DFT results

With optB86b-vdW, we obtain for In3Te2Se2 (R-3m) a mass density of 6.42 g/cm^3, a signed distance to the hull of all other phases (positive above) of 11 meV per atom and a DOS(E_F) of 0.20 per eV per atom.

Calculations on scheelite CaWO₄ with HSE06 yield a computed direct band gap of 5.69 eV.

With VASP (PBEsol with hybrid band edges), we obtain for Zn-doped (10^18.5 cm⁻³) GaSb alloyed with 10% AlSb and grown at 700 °C with an anion share of 1 a log10 of the free hole concentration p in cm⁻³ of 18.50, a solid solubility as log10(atoms/cm³) of 20.48 and a supersaturation expressed as a chemical potential difference of -0.893 eV.

Calculations on Ca4AsCl5 (Cmmm) with r2SCAN+rVV10 yield a magnetic moment of 0.00 μB/atom.

Calculations on VCoNi₂ (Ama2, no. 40) with r2SCAN yield a maximum on-site magnetic moment of 1.32 Bohr magnetons, a magnetization of 0.00 T and a modulus of the electron spin polarization P(E_F) of 0.0 %.

With RPBE, we obtain for the TbRhSb(101) surface (Pnma, no. 62) a hydrogen adsorption energy calculated with the RPBE functional of -0.43 eV, a CH₃ adsorption energy using the revised PBE functional of Hammer, Hansen and Nørskov of 0.63 eV and a RPBE adsorption energy of H relative to that of CH₃ of -1.07 eV.

Calculations on a film of TiN 10 nm thick with magnesium segregated at its Σ5(210) grain boundaries with PBE yield an E_sol(Cu) of 0.930 eV, a copper migration energy of 1.05 eV and a boundary energy σ_GB of 1.49 J m-2.

Calculations on Y₄GaS₃ (I4/mmm, no. 139) with r2SCAN yield a computed VBM–CBM gap of 0.00 eV.